r2SCAN+rVV10 predicts that C12H8MnN2Se3Sn (P-1) has a dNN(H–C) of 1.08 angstrom, a dNN(N–C) of 1.33 angstrom, a NN C–C separation of 1.36 angstrom, a dNN(N–Mn) of 2.22 angstrom and a dNN(Sn–Se) of 2.48 angstrom.

r2SCAN+rVV10 gives C6H8Cu2Mo3N6O10 (P-1) a dNN(C–H) of 1.08 angstrom, a dNN(C–N) of 1.32 angstrom, a dNN(Mo–O) of 1.70 angstrom, a dNN(Cu–N) of 1.92 angstrom and a dNN(Cu–O) of 1.92 angstrom.

r2SCAN gives Pt2PdGa (P4/mmm) a dNN(Pt–Ga) of 2.75 angstrom and a dNN(Pt–Pd) of 2.75 angstrom.

r2SCAN gives RbSnO(AsO4) (Pna21) a dNN(As–O) of 1.68 angstrom, a dNN(Sn–O) of 1.98 angstrom and a dNN(Rb–O) of 2.83 angstrom.

r2SCAN gives LaB2O4Br (P-1) a dNN(B–O) of 1.33 angstrom, a dNN(La–O) of 2.41 angstrom and a dNN(B–Br) of 2.98 angstrom.

r2SCAN+rVV10 predicts that C11H13NO (P21) has a dNN(H–N) of 1.01 angstrom, a dNN(C–H) of 1.08 angstrom, a dNN(C–O) of 1.25 angstrom and a NN C–C separation of 1.39 angstrom.

r2SCAN gives La3ZnGa (Cmcm) a dNN(La–Zn) of 3.19 angstrom and a dNN(La–Ga) of 3.22 angstrom.

r2SCAN+rVV10 predicts that CuC10N4H4S4Cl2 (P-1) has a dNN(C–H) of 1.08 angstrom, a dNN(C–N) of 1.31 angstrom, a NN C–C separation of 1.35 angstrom, a dNN(C–S) of 1.73 angstrom, a dNN(Cu–N) of 2.09 angstrom and a dNN(Cu–Cl) of 2.23 angstrom.

r2SCAN predicts that Sr2Ag3GaGe4 (P-4m2) has a dNN(Ag–Ge) of 2.58 angstrom, a dNN(Ga–Ge) of 2.67 angstrom and a dNN(Sr–Ag) of 3.32 angstrom.

r2SCAN+rVV10 gives KTc2Cl11 (P-1) a dNN(Tc–Cl) of 2.22 angstrom and a dNN(K–Cl) of 3.19 angstrom.

r2SCAN predicts that Au4SiSb (P-1) has a dNN(Au–Si) of 2.48 angstrom and a dNN(Au–Sb) of 2.75 angstrom.

r2SCAN predicts that La2Rh4InGe3 (P-4m2) has a dNN(Rh–Ge) of 2.44 angstrom, a dNN(Rh–In) of 2.63 angstrom and a dNN(La–Rh) of 3.24 angstrom.

r2SCAN predicts that CaAg2ZnGa (Imm2) has a dNN(Ag–Zn) of 2.54 angstrom, a dNN(Zn–Ga) of 2.60 angstrom and a dNN(Ca–Ag) of 3.23 angstrom.

r2SCAN+rVV10 gives C9H6N2O3 (P21/c) a dNN(C–H) of 1.08 angstrom, a dNN(O–N) of 1.22 angstrom and a NN C–C separation of 1.37 angstrom.

r2SCAN gives PdCuZn (P21/m) a dNN(Pd–Zn) of 2.57 angstrom and a NN Cu–Cu separation of 2.58 angstrom.

r2SCAN+rVV10 gives Cs2UNp2Te6 (C2/m) a dNN(U–Te) of 3.07 angstrom, a dNN(Np–Te) of 3.14 angstrom and a dNN(Cs–Te) of 3.81 angstrom.